Task: estimate the GGA-PBEsol result for Sc$_{3}$RuGa$_{2}$AlZn$_{2}$ (Amm2).
Answer: bulk elastic modulus 100 GPa